compound, space group, system, functional, mean distance from W to its 10 nearest neighbours [Å]
MoWGe2Si2, "Amm2, #38", 1:1 superlattice, DFT (PBEsol), 2.656